{"compound": "diplatinum silicide", "space_group": "I4/mmm, tetragonal", "system": "antisite silicon on the platinum sublattice", "method": "RPBE + dilute-defect thermodynamics", "remark": "not checked against measurements", "apparent activation energy of defect formation at 300 °C in the perfectly stoichiometric compound [eV]": 2.63, "effective formation energy at 300 °C with 0.2 at.% excess Pt [eV]": 4.20, "effective formation energy at 300 °C with 0.2 at.% excess Si [eV]": -0.03}
{"compound": "surface reaction HCO_ads → CH_ads + O_ads on single-crystal Rh(111)", "method": "r²SCAN+rVV10//rev-vdW-DF2", "remark": "not checked against measurements; the slab's lower magnetic state isn't used", "energy of reaction with all species adsorbed separately [eV]": -0.52}
{"compound": "gaseous NbF2Cl3⁺", "system": "doublet, cation of: trichlorodifluoroniobium", "method": "ωB97X-D3(BJ)", "zero-point vibrational energy (ZPVE) [eV]": 0.243, "lowest vibrational frequency in the harmonic approximation [cm⁻¹]": 26, "highest vibrational frequency in the harmonic approximation [cm⁻¹]": 786}
{"compound": "gaseous tetrakis(dimethylamino)silane (Si(NMe2)4)", "system": "Si atom (bonded to 4 N), isolated molecule", "method": "r²SCAN ΔSCF on r²SCAN+rVV10 geometries", "binding energy E_b of the silicon 2p3/2 level with respect to the vacuum level on a scale anchored to one measured peak [eV]": 106.11, "Si 2p3/2 core-level shift with respect to Si bound to 4 H atoms in gaseous SiH₄ [eV]": -0.99, "Si 2p3/2 BE shift, initial-state part (reference: Si bonded to 4 H in gas-phase SiH₄) [eV]": -0.27, "final-state relaxation contribution to the Si 2p3/2 chemical shift from silicon bonded to 4 hydrogen atoms in the free SiH₄ molecule [eV]": -0.72}